First-principles data

bare NiAl(110) surface, surface Ni atom (bonded to 6 Al and 4 Ni, and to Br of the adsorbate; 0.1 Å below the adsorbate-free surface's top heavy atom; one of 4 alike) beside reacted Br2 (split into 2 × Br (on Al and Ni)), coverage = 1.08/nm2
functional: r2SCAN ΔSCF on r2SCAN+rVV10 geometries
remark: its lab check passed, but had no case like this; other products may be lower
core-level Ni 2p3/2 binding energy (from the Fermi level, calibrated to one measured line): 852.53 eV
core-level Ni 2p3/2 binding-energy shift (relative to the substrate's own line): -0.34 eV
initial-state part of the Ni 2p3/2 shift (relative to the substrate's own line): -0.30 eV
final-state (screening) part of the Ni 2p3/2 shift (relative to the substrate's own line): -0.04 eV

bare NiSi(010), in the setting Pnma, whose b is the shortest axis, surface Ni atom (bonded to 5 Si, and to Si of the adsorbate; 1.4 Å below the adsorbate-free surface's top heavy atom) beside reacted SiH2 (split into SiH (on Ni and Si) and H (on Ni)), coverage 0.89 per nm²
functional: PBEsol ΔSCF on r2SCAN+rVV10 geometries
remark: its lab check passed, but had no case like this; the thin slab distorts; the surface is metastable, as it has a lower form; its calibration, in a metal, may not carry over; other products may be lower
core-level Ni 2p3/2 binding energy (from the Fermi level, calibrated to one measured line): 853.39 eV